Simulation summary

r²SCAN run on a-InGaZnO4 (cooling rate 270 K/ps), Zn atom (bonded to 4 O; 1.94 Å from the defect) at an O vacancy (charge +2; the missing O was bonded to 2 In and 2 Zn; nearest metals Zn at 1.6 Å, Zn at 1.9 Å, In at 2.5 Å, In at 2.6 Å and Ga at 3.0 Å) (remark: not checked against measurements; a learned potential made the glass; includes a lasting rearrangement of the glass; without the cell's charged background, about 0.2 eV higher per unit of positive charge; with the core hole its sign may differ) finished: Zn 1s BE shift (initial state only) vs. mean Zn BE of the defect-free film = -0.51 eV, defect-induced initial-state shift in the Zn 1s binding energy of the same atom = -0.44 eV
r²SCAN run on amorphous In-Zn oxide (In:Zn = 1:3), Zn atom (bonded to 4 O; 2.16 Å from the defect) at interstitial H (charge -1; as a hydroxyl; nearest metals Zn at 2.2 Å, Zn at 2.3 Å, In at 2.5 Å, In at 2.6 Å and In at 2.6 Å) (remark: not checked against measurements; a learned potential made the glass; it may ionize in a larger cell; metals trap two of the electrons, and in HSE06 such forms are almost never as stable as charge +1; includes a lasting rearrangement of the glass; without the cell's charged background, about 0.2 eV higher per unit of positive charge; with the core hole its sign may differ) finished: Zn 1s BE shift (initial state only) vs. mean Zn BE of the defect-free film = 0.12 eV, defect-induced initial-state shift in the Zn 1s binding energy of the same atom = 0.02 eV